Platinum atoms randomly occupying iridium lattice sites in Ir (Fm-3m) (25.0 per 100 lattice sites) was studied in r2SCAN on PBEsol geometries, where its approximate percentage of the projected density of states at E<sub>F</sub> on Ir atoms equals 77 % and its approximate percentage of the projected density of states at E<sub>F</sub> on Pt atoms equals 23 %.